Zr4FeCo (I422) by r²SCAN => N(E) within ~0.2 eV of E_F 0.823 states/eV per atom
Ho2CN2O2 (P-3m1), at a pressure of 10 GPa by HSE06 (remark: doubtful: the cells may be in different spin or electronic states, so their differences needn't come from the stated change) => directional harmonic mean hole mass ⟨1/m_h*⟩⁻¹ 2.517 m_e, maximum site-projected spin moment 3.938 μ_B
PtIn4 (Im-3m) by HSE06 => calculated E_g 0.00 eV
Sr3Zn4Si2 (C2/m), (001)-plane biaxial strain: +0.75% by GGA-PBEsol => N(E) within ~0.2 eV of E_F 0.450 states/eV per atom, E_strain 0.770 meV atom⁻¹, mean in-plane stress σ_∥ (positive = tensile) 0.829 GPa
YAuOS (Cmme) by PET-OMat-S+D3(BJ) (machine-learned potential) => atomic volume 17.1 Å³ per atom
NiAgSn2 (P2_1/m), lattice fixed to that of NiCuSn2 by GGA-PBEsol => mean nearest-neighbour (NN) spacing 2.577 angstrom, avg. NN distance at the Ag site (9 neighbors) 2.723 angstrom
C5H12N2S (P2_1/c) by rVV10 (remark: doubtful) => CBM effective mass 3.29 m_e
LiBrF6 (R-3m) by optB88-vdW => atomic volume 15.0 Å³ per atom
SrCu2PbSb2 (P-3m1) by GGA-PBEsol (remark: without LO-TO splitting) => highest-frequency Γ mode without LO–TO splitting 191 1/cm
Hg3S2Te (P6_3mc), lattice fixed to that of Cd3S2Te by ωB97X => calculated E_g 3.47 eV
As2TeSeBr2 (Pm) by rVV10 => calculated E_g 0.86 eV
lonsdaleite Si, shear strain of +1.5% between the [0001] and [1-100] directions by GFN1-xTB (tight binding) => directional harmonic mean hole mass ⟨1/m_h*⟩⁻¹ 0.377 m_e, E_strain 0.537 meV atom⁻¹, shear stress σ_s 0.520 GPa; vs measured: unstrained Si (Fd-3m): hole mass 0.5 m_e (single effective mass)
ordered In0.2Sc0.8N (I4/m) by GGA-PBEsol => static dielectric constant κ 42.9
SrRu2Ga5 (Immm) by HSE06 => atomic volume 18.7 Å³ per atom
ordered PtSe1.75Te0.25 (P3m1) by r²SCAN+D3(BJ) => N(E) within ~0.4 eV of E_F 0.262 states/eV per atom
Fe4Ni2GaSn (P-4m2) by r²SCAN (remark: doubtful: it includes the strain energy of another functional's geometry) => formation energy from the elements -0.08 eV/atom
InBAsSb (P4/mmm) by HSE12 => N(E) within ~0.2 eV of E_F 0.335 states/eV per atom, average electron speed at the Fermi level 13.16 10⁵ m/s
CuAs2O6 (P-1), -2.4% uniaxial strain along [010] by PBEsol+SOC => magnetic moment per atom 0.11 μB/atom
WAu5Pd2 (Fmmm) by MACE-MPA-0 (machine-learned potential) => G_VRH 39.59 GPa, Hill Young's modulus E_H 109.0 GPa, polycrystalline Poisson's ratio ν (Hill average) 0.376, longitudinal wave speed c_L in a polycrystal 3.457 km s⁻¹, polycrystalline transverse sound velocity 1.539 km s⁻¹, elastic-constant Debye temperature T_D 200.5 K
monoclinic benzene (C6H6), (001)-plane biaxial strain: +1.5% by r²SCAN+D3(BJ) => CBM effective mass 1.41 m_e
N (C2/m), at 1.5 GPa by r²SCAN+D3(BJ) (remark: doubtful) => directional harmonic mean hole mass ⟨1/m_h*⟩⁻¹ 3.660 m_e
Zr4AuHgC2 (P-6m2) by MS-B86bl => N(E) within ~0.2 eV of E_F 0.593 states/eV per atom
Sn3Si2C3 (Fmm2), lattice fixed to that of Ge3Si2C3 by GGA-PBEsol => N(E) within ~0.2 eV of E_F 0.107 states/eV per atom
K2LiMnH6 (P-3m1) by LDA => calculated E_g 0.00 eV
V5Ru3 (P4/mmm), (001)-plane biaxial strain: +0.75% by HSE06 => N(E) within ~0.2 eV of E_F 0.703 states/eV per atom, E_strain 2.449 meV atom⁻¹, mean in-plane stress σ_∥ (positive = tensile) 4.121 GPa
Ti4PtGa (I422), +0.8% biaxial strain in the (110) plane by r²SCAN => (110) out-of-plane strain -1.224 %
TiSi (Cmmm), +1.5% uniaxial strain along [001] by GW (G0W0@PBE) => calculated E_g 0.00 eV; vs measured: unstrained TiSi (Pnma): band gap 0 eV (metallic, no gap)
Bi2GeO5 (Cmc2_1), (100)-plane biaxial strain: +1% by GGA-PBEsol => directional harmonic mean hole mass ⟨1/m_h*⟩⁻¹ 1.469 m_e, E_strain 0.752 meV atom⁻¹, mean in-plane stress σ_∥ (positive = tensile) 1.088 GPa
BaSrZrTiO6 (F-43m), +4.5% uniaxial strain along [001] by GLLB-SC => calculated min. direct gap 4.544 eV
Fr2CuCl5 (P4/mmm), (001) biaxial strain, ε_∥ = +1.5%, ε_⊥ = 0 by r²SCAN => N(E) within ~0.2 eV of E_F 0.383 states/eV per atom, spin polarization around the Fermi energy 62.26 %, E_strain 0.616 meV atom⁻¹, mean in-plane stress σ_∥ (positive = tensile) 0.329 GPa
NiCl3 (R-3) by HSEsol => maximum site-projected spin moment 1.025 μ_B
H2CdF4 (C2/m), at a pressure of 5 GPa by DSH => calculated E_g 10.44 eV